First-principles data

dwornikite (H2NiSO5) | PBE | mean separation ⟨d⟩ between nickel and its 6 closest neighbors: 2.080 angstrom